Computed values

Ca3In2Ga (Cmmm)
functional: r2SCAN
formation energy: -0.54 eV atom⁻¹

NiTeSe (Pmn2₁)
functional: r2SCAN
formation energy: -0.21 eV atom⁻¹

BaN2 (C2/c)
functional: r2SCAN
formation energy: -0.66 eV atom⁻¹
expt.: formation enthalpy = -41 kcal/mol, or -0.593 eV/atom (298 K)

LaGa₃Al (I4mm)
functional: PBEsol
formation energy: -0.49 eV atom⁻¹

Sc2GeSe (R-3m)
functional: SCAN
formation energy: -1.40 eV atom⁻¹

Al₈As₅Sb₃ (R3m)
functional: r²SCAN+D3(BJ)-ATM
remark: doubtful: it includes the strain energy of another functional's geometry
formation energy: -0.43 eV atom⁻¹

RbCl2F (P4/mmm)
functional: BEEF-vdW
formation energy: -1.52 eV atom⁻¹

Na₂InSbI₃Br₃ (P1)
functional: PBEsol
formation energy: -0.99 eV atom⁻¹